compound	symmetry	case	theory	remark	result
ZrAg2TeO6 (0001)	R3	-	r2SCAN	-	γ_surf 0.32 J m-2
Li2Cd3O4	R-3m	(10-17) surface, slab: large	the study of adsorption in HSE06+D4 (starting from r²SCAN's structures)	at this coverage	ΔE_H* (HSE06+D4) -0.37 eV
Zr3SnN (zirconium tin nitride)	Cmcm	(130) surface plane	r2SCAN	-	γ_surf 1.45 J m-2
Ni2TaAl intermetallic	Fm-3m	(331) surface plane, nonmagnetic calculation	r2SCAN	-	γ_surf 2.34 J m-2